Simulation summary

Q: What does r²SCAN+rVV10 give for Cu2FeInSe4 (space group I-42m)?
A: The bulk modulus is 70 GPa.

Task: estimate the r²SCAN+rVV10 result for GaAl3Te6 (space group P21).
Answer: bulk modulus 19 GPa

Q: What does r²SCAN give for Sr3Nb6F20 (space group P-3c1)?
A: The shear modulus G is 18 GPa and the Young's modulus of elasticity is 46 GPa.

Task: estimate the r²SCAN+rVV10 result for a (2-11)-oriented Sr4Hf3Si(BO3)8 surface (space group P-1) (remark: about 0.7 eV less on a face of like energy).
Answer: semilocal IP 7.79 eV and semi-local DFT electron affinity (EA) 1.92 eV

Q: What does r²SCAN give for Sr6Ge2OS (space group P21/c)?
A: The formation enthalpy is -1.42 eV atom⁻¹.

Task: estimate the r²SCAN+U+rVV10 result for V2OF8 (space group C2/c).
Answer: ρ_calc 3.47 g/cm³ and E_hull (compound itself excluded from the hull) 27 meV atom⁻¹

Task: estimate the r²SCAN result for a (011)-oriented La2Pt5Bi3 surface (space group Ibam).
Answer: E_surf 0.58 J/m^2

Task: estimate the r²SCAN result for Ni8PdPt3Ir4O32 (space group Pmm2).
Answer: formation enthalpy -0.82 eV atom⁻¹

Q: What does r²SCAN give for NiSn2 (space group Fm-3m)?
A: The ρ_calc is 8.14 g/cm³, the E_hull (compound itself excluded from the hull) is 14 meV atom⁻¹ and the DOS at the Fermi level is 0.37 per eV per atom.

Task: estimate the r²SCAN result for a (001)-oriented Pb15Zr16TeO48 surface (space group Cm).
Answer: E_surf 0.76 J/m^2

In the lab, Mg2TiO4 (Fd-3m) shows a density of 3.53 g/cm³ (298 K).
Task: estimate the r²SCAN result for Mg2TiO4 (space group P2/c).
Answer: ρ_calc 3.55 g/cm³, E_hull (compound itself excluded from the hull) 15 meV atom⁻¹ and cohesive energy per atom 5.93 eV atom⁻¹

Task: estimate the r²SCAN0 result for BaPd7ClF15 (space group Pm).
Answer: theoretical E_g 4.44 eV

Task: estimate the r²SCAN result for the (001) surface of Y8ZrN11 (space group P4/mmm).
Answer: E_surf 0.28 J/m^2

Q: What does r²SCAN give for Li2Co5O10 (space group C2/m)?
A: The maximum atomic magnetic moment μ_max is 0.75 μB, the magnetic polarization J is 0.00 T and the E(lowest non-FM order) − E(FM) is -6 meV per magnetic atom.

Task: estimate the HSE result for Cd4Be3Si3O12Te (space group P-43n).
Answer: theoretical E_g (direct) 4.26 eV and theoretical band gap in the presence of spin-orbit coupling 4.11 eV

Q: What does r²SCAN give for half-Heusler ZrRuTe?
A: The high-frequency dielectric constant ε_∞ is 15.70, the frequency of the lowest-lying optic mode at the zone centre is 181 cm-1 and the top of the phonon spectrum at Γ with the LO–TO correction applied is 267 cm-1.